the reaction SiCl4* → SiCl3* + Cl* on Co/Si-terminated CoSi(100) precovered with 1.3 iPr-amd per nm², 1.56 nm² cell, iPr-amd: N,N'-diisopropylacetamidinate / harmonic transition-state theory on r2SCAN+rVV10//rev-vdW-DF2 (remark: the same calculation in rev-vdW-DF2 missed its lab check on clean surfaces' barriers; any barrier to entering the layer is left out; DFT didn't follow the whole path; the slab's lower magnetic state isn't used; may be too fast, as any rise to the separated fragments isn't counted) / log10 γ (reaction probability per gas-phase collision with the surface, no blocking by the layer, 300 °C) -3.8
H-terminated 4H-SiC(000-1) (one H per top C) with 9.2 H per nm² replaced by Cl, simulation cell with a 0.98 nm² cross-section parallel to the surface / r2SCAN+rVV10 (remark: a rebuilt layer, which a real surface needn't reach; from a provisional projection; on the hexagonally stacked one of this polytype's two terraces) / ICOHP(Cl-Si), mean for added Cl bonded to 1 Si -7.88 eV / ICOBI_avg (Cl–Si) for added Cl with 1 Cl–Si bonds 0.91
SiH3 adsorbed on Si-terminated MnP-structured RhSi(011) (b < a < c) precovered with 12.6 Si nm⁻², 1.58 nm² of surface per periodic cell / rev-vdW-DF2 (remark: the search may have missed a lower arrangement of the layer) / net charge of the adsorbed species by Bader analysis 0.09 e / work function change upon adsorption, ΔΦ -0.07 eV / largest harmonic frequency of the adsorbed species 2153 cm⁻¹
diamond-cubic Ge (space group Fd-3m), Cd on Ge's site, in its lowest form at each charge / hybrid DFT (HSE06) / change in defect formation energy at -1.5% volumetric strain under hydrostatic deformation, charge state 0 77 meV / change in defect formation energy at +1.5% volumetric strain under hydrostatic deformation, charge state 0 -77 meV / formation energy relative to the unstrained crystal at -2% biaxial strain in the (001) plane, most stable orientation, defect charge 0 -12 meV / strain-induced shift in formation energy for the lowest-energy defect orientation, uniaxial stress along [110], +1% strain, q = 0 -80 meV
the reaction Mo((CH3)3CN)2(N(CH3)2)2* → Mo((CH3)3CN)(N(CH3)2)2* + (CH3)3CN* on Mo(321) precovered with 3.0 N(CH3)2 per nm², 1.67 nm² cell / harmonic transition-state theory on r2SCAN+rVV10//rev-vdW-DF2 (remark: the same calculation in rev-vdW-DF2 missed its lab check on clean surfaces' barriers; the program warned about an electronic state; an adsorbed state may be short-lived; the saddle has no imaginary mode on a rigid slab; may be too fast, as any rise to the separated fragments isn't counted) / log10(kf/s⁻¹) at 200 °C -1.8 / log10(kf/s⁻¹) at 300 °C -0.7 / log10(kf/s⁻¹) at 400 °C 0.1
amorphous InGaZnO4 with 6.9 OH per nm², band of the O-H stretch of OH bonded to Al and In (one mode per cell) at the reacting site before the step O-H* + O-AlMe2* → (O)2AlMe* + CH4 (earlier: AlMe3 monomer binds at O-H and loses Me as CH4), 1.2 nm² cell / DFT-PBEsol (remark: not checked against measurements; one small patch, and a learned potential made the glass) / out-of-plane IR intensity per cell 21 km/mol
amorphous SiO2 with 4.1 OH per nm², band of the antisymmetric C-H stretch of CH3 bonded to C (4 modes per cell) at the reacting site after the step O-H* + SiMe3(NEt2) → O-SiMe2(NEt2)* + CH4, 1.5 nm² cell / rev-vdW-DF2 (remark: not checked against measurements; one small patch, and a learned potential made the glass; the product may have lower forms) / out-of-plane IR intensity per cell 9.8 km/mol
tetragonal (P42/nmc) Hf0.5Zr0.5O2 with Al on 6.25% of the cation sites and Cl on 3.12% of the anion sites, stress-free, one quasi-random Hf15Zr15Al2O62Cl2 cell / hybrid DFT (HSE06) (remark: not checked against measurements; the tetragonal cell is distorted, and is tetragonal only on average; the cell is held, and may deform if free) / average high-frequency dielectric constant ε∞ 4.49
unsupported 8-cation-layer (101) slab cleaved from ferroelectric o-ZrO2 (Pca21), polar axis along c, 3 H2O adsorbed on each surface per 37 Å² cell / LDA on r2SCAN+rVV10 geometries (remark: not checked against measurements; includes the effect of the field from its faces' net charge; it may have no barrier to the lower form; only metastable) / surface excess energy per unit area relative to the parent crystal and gaseous H2O at 0 K, averaged over both sides -0.322 J m-2 / E − E_ref (ref.: bulk monoclinic P21/c with isolated H2O at 0 K) -53.0 meV per cation
amorphous InGaZnO_x (In/Ga/Zn molar ratio 5/1/3), In atom (bonded to 4 O; to 5 O without the defect; 2.02 Å from the defect) at an O vacancy (charge 0; the missing O was bonded to 2 In and 2 Zn; nearest metals Zn at 1.6 Å, Zn at 1.7 Å, In at 2.0 Å, In at 2.3 Å and Ga at 3.3 Å) / DFT (r2SCAN) (remark: such values missed their lab check, which had only other elements; a learned potential made the glass; the structure isn't a minimum in HSE06) / ¹¹⁵In quadrupolar coupling constant C_Q 194 MHz / electric field gradient asymmetry parameter 0.72
β-Si3N4(0001) with NH2 at 6.0 × 10¹⁴ cm⁻² and NH at 6.0 × 10¹⁴ cm⁻², reaction N-Ta(NtBu)(NEt2)2* + N2H4 → N-Ta(NtBu)(NEt2)(NHNH2)* + HNEt2 (co-reactant's ligand exchange; following N-H* + Ta(NtBu)(NEt2)3 → N-Ta(NtBu)(NEt2)2* + HNEt2; the grafted Ta is bonded to one NH of the surface), calculated in a cell of 1.50 square nanometers / r2SCAN+rVV10 / calculated E_LUMO − E_HOMO of the thin slab before the step (surface states counted) 3.60 eV / calculated thin-slab band gap including surface states at the transition state 3.56 eV / calculated thin-slab band gap with surface states for the product surface after any gaseous product has desorbed 3.65 eV
O interstitial near the amorphous HfO2/monolayer WSe2 interface, 0.1 Å into the monolayer WSe2 from interface 1, bonded to 1 Hf + 1 Se at charge 0, bonded to 3 Hf at charge -2, Fermi level at the VBM of monolayer WSe2, against O2 molecules / HISS (remark: one site in one model; the defect moves or rebonds away from this site; not converged with the cell's size; its depth differs with its charge; not checked against measurements) / ΔHf (q = -2) -0.82 eV
Si (Fd-3m) with Ti on 0.781% of the Si sites (3.9×10²⁰ cm⁻³), periodic array of neutral dopants, at the undoped r2SCAN lattice, no spin-orbit coupling / HSE06 on r2SCAN geometries (remark: not checked against measurements) / energy shift of the top of the valence band on doping, with the cores of the host atoms lined up -0.047 eV / VBM spectral weight 96 % / titanium character of the valence band edge 4.8 % / EC(doped) − EC(undoped) with the host cores aligned -0.032 eV / retained spectral weight at the conduction band minimum (CBM) 86 % / titanium character of the conduction band edge 19 %
amorphous InGaZnO_x (In/Ga/Zn molar ratio 10/1/1), O atom (bonded to 3 In at 2.07 to 2.15 Å), defect-free, melt-quenched sample 6 / r2SCAN with semicore states (remark: such values missed their lab check; a learned potential made the glass) / ¹⁷O quadrupolar coupling constant C_Q 2.92 MHz
bare Ru(0001), band of the symmetric stretch of H bonded to Ru and Si (mixed with the antisymmetric stretch of H bonded to Ru and Si; 2 modes per cell) at the reacting site before the step Cl* + SiH3* → SiH3Cl (earlier: SiH3Cl dissociates at its bond to Cl), 1.0 nm² cell / r2SCAN+rVV10 (remark: such values missed their lab check in r2SCAN+rVV10) / lower end of the band's harmonic frequency range 1771 cm⁻¹ / highest harmonic normal-mode frequency within the band 1789 cm⁻¹
self-supporting (110) sphalerite-type ZnO film (F-43m) containing 10 cation layers, 2×2 slab with H2O adsorbed on both sides, 3 per 58 Å² on each, indexed to a 4.5 × 4.5 × 4.5 Å cell / one-shot HSE06 on r2SCAN+rVV10 orbitals and geometries (remark: not checked against measurements; sensitive to the arrangement of H; the k-mesh can miss a band edge) / E_vac − E_VBM averaged over both surfaces 5.88 eV / electron affinity averaged over both surfaces 3.12 eV / calculated band gap (counting any surface states) 2.76 eV